[r2SCAN] Ru2Ba3O10 in P3 (remark: the magnetic order is undecided): highest magnetic moment on any atom = 0.43 μ_B, saturation magnetization = 0.08 T, energy change from FM to the most stable non-FM ordering = 0.0 meV per magnetic atom
[r2SCAN+rVV10] In2SeS2(0001) surface in P-3m1: ionization energy = 6.91 eV
[r2SCAN] CaLaO4F in Cm: shear modulus μ = 52 GPa, modulus of elasticity = 134 GPa
[r2SCAN] PtI2 in I4/mmm: compression modulus = 11 GPa
[r2SCAN] β-Cd3TeO6(11-20) surface: ionization energy = 6.02 eV
[r2SCAN] NiCrO4 in Cmcm: magnetic moment per atom = 0.00 μ_B/atom
[DD-RSH-CAM with spin-orbit coupling] CaAs2O6 in P-31m: calculated E_gap = 7.67 eV
[HSE06] Al6Ge4O15 in R3: calculated E_gap = 5.32 eV